Calculated properties

With r2SCAN meta-GGA, we obtain for an O atom (bonded to 2 In and 1 Ga; 3.20 Å from the defect) at interstitial H (charge -1; as H on metal; nearest metals In at 1.9 Å, In at 2.0 Å, Ga at 2.8 Å, In at 3.0 Å and In at 3.1 Å) in a-In–Ga–Zn–O with cation ratio In:Ga:Zn = 4:1:1 (remark: such values missed their lab check; a learned potential made the glass; usually not the lowest form at this charge) a ¹⁷O C_Q of 5.21 MHz and an EFG asymmetry parameter η of 0.07.

Calculations on Zr migration by the vacancy mechanism in MnP-type NiSi [Pnma] (path: the lowest for long-range travel along one line, on Ni's site, paired with a vacancy of Ni) with RPBE (remark: a rival form or path lies close; not checked against measurements) yield a lowest principal component of the activation elastic dipole tensor, transition state minus the orientation average of the ground state (positive if the crystal expands) of -1.6 eV, an intermediate principal value of the saddle-point elastic dipole tensor relative to the orientation-averaged ground state (positive = expansive) of 3.7 eV and a maximum eigenvalue of the elastic dipole difference P_saddle − ⟨Pgs⟩, with ⟨ ⟩ the average over orientations (positive = expansive) of 19.2 eV.

Calculations on the dissociation of adsorbed AlH3F into adsorbed AlH3 and F on W(110) with optB88-vdW//rev-vdW-DF2 (remark: this method puts whole depositions too far uphill) yield an energy of reaction with all species adsorbed separately of 0.95 eV.

Calculations on a Zn atom (neighbours O at 1.91, 1.94 and 1.95 Å; nearest metal Ga at 3.02 Å; 3.47 Å from the defect) at interstitial H (charge +1; as a hydroxyl; nearest metals Zn at 2.6 Å, Zn at 2.6 Å, In at 2.8 Å, In at 2.9 Å and Ga at 3.2 Å) in amorphous InGaZnO4 of low density (5.24 g/cm³) with HSE06 ΔSCF on r²SCAN geometries (remark: not checked against measurements; a learned potential made the glass; without the cell's charged background, about 0.2 eV higher per unit of positive charge) yield a core-electron binding energy shift ΔCEBE of Zn 2p from the Zn mean in the defect-free film of 0.65 eV.

Calculations on the gas-phase reaction SnCl2(OMe2) → SnCl2 + Me2O with a collision-limit estimate on r²SCAN-D4//PBE0-D3(BJ) (remark: not checked against measurements) yield a common logarithm of an upper bound on the high-pressure-limit rate constant in s⁻¹ at 200 °C of 9.8, a common logarithm of an upper bound on the high-pressure-limit rate constant in s⁻¹ at 300 °C of 11.1 and a common logarithm of an upper bound on the high-pressure-limit rate constant in s⁻¹ at 400 °C of 12.1.

Calculations on Ga incorporated on the P sublattice (GaP) in zinc blende InP [No. 216] (total spin moment of 3 μB in the +1 charge state and 2 μB in the 0 charge state) with HSE06 hybrid DFT (remark: the same atoms are lower as another defect; the spin is unsure; such values missed their lab check) yield a relaxation energy in charge state +1, from the equilibrium geometry of charge state 0 of 0.27 eV, a dimensionless Huang–Rhys coupling constant S for the defect relaxing in charge state +1 from its charge 0 geometry of 19, an effective phonon energy ħΩ in charge state +1, along the +1/0 configuration coordinate of 13 meV, a relaxation energy in charge state 0, from the equilibrium geometry of charge state +1 of 0.31 eV, a dimensionless Huang–Rhys coupling constant S for the defect relaxing in charge state 0 from its charge +1 geometry of 19 and an effective phonon energy ħΩ in charge state 0, along the +1/0 configuration coordinate of 16 meV.

With ωB97M-V/SMD//B3LYP-D4, we obtain for the first intermediate along the pathway for aqueous Ga–Sb cleavage by HCl in GaSb modeled as the GaCl2(H2O)-SbH2 cluster (3 further explicit waters, etchant at 1 mol/L, its parts already together, a path on which the metal first binds the new group; at this point: with the bond whole and a new group other than water on the metal) a Ga-Sb WBO (bond to leaving group) of 0.98, an IAO partial charge of the central Ga of 0.50 e and an intrinsic atomic orbital (IAO) charge of the departing antimony of 0.20 e.

With ωB97M-V//ωB97X-D3(BJ), we obtain for the gas-phase dissociation H2O2⁻ (rearranged) → HO2 + H⁻ (parent molecule: hydrogen peroxide) (remark: not checked against measurements) a dissociation energy at 0 K of 3.95 eV.

With r²SCAN with HSE06 band edges, we obtain for N at an interstitial site (N_i) in cubic Y2O3 [No. 206] (under the most favourable growth conditions for the dopant, Δμ_N = -1.03 eV relative to the elemental phase) (remark: a lower state may be missing; not checked against measurements) an energy of defect formation with the Fermi level at the gap centre of 4.83 eV.

Calculations on Te incorporated on the O sublattice (TeO) in monoclinic HfO2 [No. 14] (3-fold Hf-coordinated O site, mean distance 2.08 Å, total magnetic moment 0 μB for q = 0 and 1 μB for q = -1) with HSE06 hybrid DFT (remark: such values missed their lab check) yield a relaxation energy in charge state 0, from the equilibrium geometry of charge state -1 of 0.91 eV, a dimensionless Huang–Rhys coupling constant S for the defect relaxing in charge state 0 from its charge -1 geometry of 25, an effective phonon energy ħΩ in charge state 0, along the 0/-1 configuration coordinate of 29 meV and an effective phonon energy ħΩ in charge state -1, along the 0/-1 configuration coordinate of 26 meV.

Calculations on an In atom (neighbours O at 2.08, 2.09, 2.16 and 2.22 Å; nearest metal Ga at 2.95 Å; 2.04 Å from the defect) with the most spin in its sphere at an O vacancy (charge +1; the missing O was bonded to 3 In; nearest metals In at 2.0 Å, In at 2.1 Å, In at 2.5 Å, Zn at 3.4 Å and Ga at 3.5 Å) in amorphous In-Ga-Zn oxide (In:Ga:Zn = 2:3:1) with r2SCAN meta-GGA (remark: not checked against measurements; a learned potential made the glass; this method's Ga and In couplings were 30 to 70% too small in two measured radicals; the isotropic part lacks core polarization; this form is never the stable one in HSE06) yield an isotropic hyperfine interaction with the indium-115 nucleus of 2561 MHz, a ¹¹⁵In hyperfine coupling tensor principal component (smallest in magnitude) of 2498 MHz, a ¹¹⁵In hyperfine interaction along the principal axis of second-strongest coupling of 2499 MHz and a principal hyperfine parameter Aii of ¹¹⁵In (largest in magnitude) of 2685 MHz.

Calculations on the aqueous conversion of [CoCl2(H2O)4] (octahedral, quartet) to [CoCl2(H2O)3] (trigonal bipyramidal, quartet) (water in the balanced reaction taken as liquid) with r²SCAN-D4/SMD//B3LYP-D4 with no outer waters (remark: not checked against measurements) yield a standard free energy change ΔG° at 25 °C of -4.3 kJ mol⁻¹.

With DD-PBE0 on HSE06 geometries, we obtain for a C monovacancy (VC) in 3C-SiC [No. 216] (3C polytype, charge +1, spin 1/2, about Cs symmetry, nucleus: Si with 3 C at 1.86 to 1.90 Å, 3.04 Å from the atom with the most spin) a site spin magnetisation (Voronoi-cell integration) of 0.142 electrons.

With PBEsol + Boltzmann transport with a constant mean free path, we obtain for ScCuSi [No. 189] (r2SCAN lattice parameters and atomic positions) (remark: not checked against measurements) a relative resistivity change in a transverse magnetic field (orbital effect, averaged over three axes, B times mean free path of 100 T nm) of 1.7 %, a relative resistivity change in a transverse magnetic field (orbital effect, averaged over three axes, B times mean free path of 1000 T nm) of 54 %, a longitudinal Lorentz-force magnetoresistance Δρ/ρ0 (three-axis mean, B × mean free path = 100 T nm) of 0.65 % and a longitudinal Lorentz-force magnetoresistance Δρ/ρ0 (three-axis mean, B × mean free path = 1000 T nm) of 13 %.

Calculations on the gas-phase dissociative ionization e⁻ + ZnMe(SH) → ZnMe + SH⁺ + 2 e⁻ with CCSD(T)//ωB97X-D3(BJ) (remark: not checked against measurements) yield a thermochemical onset at 0 K of 14.12 eV.

Calculations on the gas-phase ion-pair formation e⁻ + OsMe4 → OsMe3⁺ + CH3⁻ + e⁻ with CCSD(T)//ωB97X-D3(BJ) (remark: not checked against measurements) yield a thermochemical onset at 0 K of 10.10 eV.